Computed values

CsLuSTe in R3m by r2SCAN → effective mass of electrons 0.45 m0
SnSiGe2 in P-4m2, at 1 GPa by PBEsol on HSE06 bands with spin–orbit coupling → directionally averaged electron mobility at 300 K 3162 cm² V⁻¹ s⁻¹, ab-plane electron mobility μe at T = 300 K 2861 cm² V⁻¹ s⁻¹, electron mobility along the c axis at 300 K 3762 cm² V⁻¹ s⁻¹, one-third of the trace of the hole mobility tensor at 300 K 3241 cm² V⁻¹ s⁻¹, in-plane (ab) hole mobility at 300 K 3370 cm² V⁻¹ s⁻¹